Simulation summary

With DFT-PBEsol, we obtain for KAuS2 (P4/mbm, No. 127) an average ε_∞ of 6.651 and a direction-averaged n(0) of 2.579.